First-principles data

Ba₂GaO₆Ta (Fm3̄m); r²SCAN; hole mass in the heaviest direction 2.03 mₑ; holes' distance to the next band at their edge 0.00 eV; electrons' least distance to the next band, among the states near their edge 0.00 eV; holes' least distance to the next band, among the states near their edge 0.00 eV; distance from the electrons' edge to the other spin's 0.00 eV; distance from the holes' edge to the other spin's 0.00 eV
AtBiO (R3̄m); r²SCAN+rVV10; hole mass in the heaviest direction 5.66 mₑ; holes' distance to the next band at their edge 0.00 eV; electrons' least distance to the next band, among the states near their edge 1.74 eV; holes' least distance to the next band, among the states near their edge 0.00 eV; mean hole mass within the layers 0.64 mₑ
GeH₂NaO (R3̄m); r²SCAN+rVV10 (remark: or more); hole mass in the heaviest direction 50 mₑ
AlCuS₄Zn₂ (I4̄); r²SCAN; hole mass in the heaviest direction 1.825 mₑ; holes' distance to the next band at their edge 0.00 eV